Relaxed structures from a DFT study of the gas-phase oxidative addition Rh(EtCp) + CH3OH → RhH(CH3O)(EtCp)

They can include metastable forms and fragments. Learned potentials proposed many of the starting structures.

A free molecule (8 C, 13 H, 1 O and 1 Rh atoms, singlet), relaxed in ωB97X-D3(BJ):
23
pbc="F F F"
Rh 0.23 1.11 0.035
C -0.675 -2.31 0.478
H -0.626 -3.275 1.006
H -1.522 -2.358 -0.224
H -0.892 -1.518 1.211
C 0.64 -2.025 -0.247
H 0.838 -2.81 -0.999
H 1.48 -2.056 0.465
C 0.667 -0.694 -0.943
C 1.805 0.176 -1.067
H 2.78 0.013 -0.611
C 1.385 1.329 -1.773
H 1.994 2.205 -1.993
C 0.026 1.102 -2.244
H -0.57 1.814 -2.814
C -0.404 -0.131 -1.763
H -1.399 -0.558 -1.884
C -1.368 1.752 2.456
H -2.31 2.28 2.694
H -0.526 2.364 2.825
H -1.368 0.799 3.019
O -1.313 1.516 1.071
H 1.127 1.275 1.304

The reactants' complex (8 C, 13 H, 1 O and 1 Rh atoms, triplet), relaxed in ωB97X-D3(BJ):
23
pbc="F F F"
Rh 0.018 -1.207 0.867
C -1.425 1.516 -1.185
H -2.174 2.109 -1.735
H -1.878 1.176 -0.239
H -0.586 2.186 -0.937
C -0.951 0.315 -2.007
H -0.547 0.67 -2.972
H -1.814 -0.324 -2.254
C 0.088 -0.528 -1.315
C 1.294 -0.064 -0.703
H 1.61 0.977 -0.627
C 2.026 -1.191 -0.225
H 3.001 -1.164 0.262
C 1.277 -2.368 -0.539
H 1.588 -3.396 -0.353
C 0.082 -1.958 -1.215
H -0.677 -2.616 -1.638
C -0.07 1.325 2.681
H 1.029 1.301 2.752
H -0.355 1.8 1.735
H -0.498 1.891 3.524
O -0.61 -0.004 2.644
H -0.427 -0.445 3.481
